Simulation summary

## γ-germanium nitride
r2SCAN meta-GGA results
optical permittivity ε_opt: 6.31
lowest zone-center optical phonon frequency: 155 cm-1
maximum zone-center phonon frequency with LO-TO splitting: 853 cm-1

## Cs2Au2Cl5 (P-1)
r2SCAN meta-GGA results
signed spin polarisation of the current (majority +, minority −): 0.0 %
lowest intraband plasma frequency over all polarization directions: 0.02 eV
largest principal component of the r2SCAN plasma frequency tensor: 3.63 eV
bulk resistivity times mean free path, ρ0λ: 114.0 10⁻¹⁶ Ω m²
resistivity–mean free path product along the most favorable axis: 38.0 10⁻¹⁶ Ω m²
rms Fermi velocity: 10.25 10⁵ m/s

## CdSnTeO6 (P312)
a calculation of effective masses (r2SCAN on HSE06's structure, without spin-orbit coupling) results
avg. mh*: 1.99 m₀
electron density-of-states effective mass: 0.19 m₀
electron effective mass in the lightest direction: 0.19 m₀
maximum directional electron effective mass: 0.21 m₀
hole density-of-states effective mass: 3.42 m₀
lowest hole effective mass in any crystal direction: 1.47 m₀

## LiBeSb (F-43m), temperature: 300, grain: 50
r2SCAN meta-GGA results
κL/κL,bulk for a grain size of 50 nm (r2SCAN, 300 K): 50 %